{"compound": "orthorhombic PdGe (0 1 0)", "system": "3.6 Å thick film", "method": "optB88-vdW", "remark": "doubtful: it includes the strain energy of another functional's geometry", "surface energy [J m-2]": 1.01}
{"compound": "HgGaAlO4 (mercury gallium aluminum oxide)", "space_group": "R3m, rhombohedral", "system": "(11-20) surface plane, 6.3 Å thick film", "method": "LDA", "remark": "doubtful: it includes the strain energy of another functional's geometry", "surface energy [J m-2]": 1.14}
{"compound": "Zr-Cu-In-Bi compound ZrCuInBi", "space_group": "P4/nmm, tetragonal", "system": "(1 0 0) surface plane, 4.2 Å thick film", "method": "optB88-vdW", "remark": "doubtful: it includes the strain energy of another functional's geometry", "surface energy [J m-2]": 0.72}
{"compound": "cubic SrCl2 (1 1 0)", "system": "17.1 Å thick film", "method": "SCAN", "remark": "doubtful: it includes the strain energy of another functional's geometry", "surface energy [J m-2]": 0.34}